Calculated properties

We ran rev-vdW-DF2 on Al(N(CH3)2)3 adsorbed on Al-terminated RuAl(100) precovered with 3.1 N(CH3)2 per nm² (surface cell area 1.61 nm²) (remark: this method missed its lab check on clean surfaces; the layer rearranges into a higher form than its reference, and a lower one may exist; the search may have missed a lower arrangement of the layer) and found that its adsorption energy (negative if bound) is -2.30 eV and its change in adsorption energy from the clean surface (positive if weaker) is 0.65 eV. When Ru(Me-amd)2(CO)2 adsorbed on Ru(10-15) precovered with 5.9 NH per nm² (1.69 nm² cell, Me-amd: N,N'-dimethylacetamidinate) is calculated with r2SCAN+rVV10//rev-vdW-DF2 (remark: the same calculation in rev-vdW-DF2 missed its lab check on clean surfaces; the layer rearranges into a higher form than its reference, and a lower one may exist; the search may have missed a lower arrangement of the layer), the adsorption energy (negative if bound) is -3.60 eV.